A15 IrMo3; revTPSS; volume 15 Å³/atom
PZn12Zr12 (F-43m), no spin; r²SCAN; volume 18 Å³/atom